Simulation summary

| crystal | space group | case | functional | lowest Γ-point phonon frequency excluding acoustic modes (imaginary reported as negative) [1/cm] |
|---|---|---|---|---|
| SrAu$_{2}$Ga | C2/m | at the lattice parameters of SrCu$_{2}$Ga | PBEsol | 84.88 |